Calculated properties

ZrCu2SeS2 [#12] by DFT-r2SCAN -> 44 component of the elastic stiffness tensor in Voigt notation 15.4 GPa, 55 component of the elastic stiffness tensor in Voigt notation 23.2 GPa, 66 component of the elastic stiffness tensor in Voigt notation 20.4 GPa, 15 component of the elastic stiffness tensor in Voigt notation 20.0 GPa, 25 component of the elastic stiffness tensor in Voigt notation 10.3 GPa, 35 component of the elastic stiffness tensor in Voigt notation 11.8 GPa